Computed values

Ti2Be17 in R-3m, r2SCAN structure
functional: LAK + Boltzmann transport with a constant mean free path
remark: not checked against measurements
transverse ordinary magnetoresistance Δρ/ρ0 (three-axis mean, B × mean free path = 100 T·nm): 2.9 %
transverse ordinary magnetoresistance Δρ/ρ0 (three-axis mean, B × mean free path = 1000 T·nm): 58 %
three-axis-averaged longitudinal orbital magnetoresistance at Bλ = 100 T·nm: 1.5 %
three-axis-averaged longitudinal orbital magnetoresistance at Bλ = 1000 T·nm: 27 %